First-principles data

Hg3Te2I2 (space group R32); rev-vdW-DF2; E$_{form}$ -0.17 eV atom⁻¹
Hf$_{2}$Pt$_{2}$Sn (space group No. 127); DFT (PBE); net magnetization 0.00 Bohr magnetons per atom
tetragonal BiOI (space group P4/nmm), gap: own, wavelength: 450, thickness: 500; r2SCAN+rVV10 with independent particles and r2SCAN+rVV10's gap, at long wavelengths; zero-frequency IPA refractive index n(0) 2.74; long-wavelength birefringence in the independent-particle approximation 0.248
YAgS2 (space group P212121); r2SCAN meta-GGA; cell volume per atom 22.2 A^3/atom
Cs$_{2}$AuP (space group No. 63); r2SCAN meta-GGA; calculated density 5.83 g/cm³; decomposition energy (negative if stable) -116 meV per atom; atomization energy per atom 2.62 eV atom⁻¹
Y$_{3}$Bi$_{5}$Se$_{5}$S$_{7}$ (space group No. 6); r2SCAN+rVV10; theoretical minimum direct band gap 1.42 eV
Ca$_{3}$CrS$_{4}$ (space group No. 64); r2SCAN+rVV10; cell volume per atom 21.4 A^3/atom
BaAlSiH (space group No. 156); derived from diffusion Monte Carlo on cohesion (with LDA's fixed nodes, against r2SCAN+rVV10); DMC lowering of the cohesive energy 0.25 eV atom⁻¹